First-principles data

r²SCAN+rVV10 shifted to the HSE06 gap gives triclinic Cs2Hg3Ge2S8 [P-1] a refractive index n (λ → ∞) of 2.28, a high-frequency dielectric constant of 5.19, a real refractive index (589 nm) of 2.40, a zero-frequency electronic birefringence Δn(0) of 0.104, a birefringence Δn at 589 nm of 0.123 and a Vd of 13.